Computed values

| compound | method | remark | thermodynamic threshold energy at 0 K [eV] |
|---|---|---|---|
| the gas-phase ion-pair formation e⁻ + Sn(nBu)Cl3 → SnCl3⁻ + nBu⁺ (rearranged) + e⁻ | PBE0-D3(BJ)//ωB97X-D3(BJ) | not checked against measurements | 5.78 |